[r2SCAN] C migration along the Σ9 (221)[1-10] symmetrical tilt grain boundary in fcc Cu (remark: this method missed its lab check): energy penalty for substitutional occupancy by C relative to its most stable state there = 0.65 eV, relative energy of interstitial C, referenced to the most stable C state there = 0.00 eV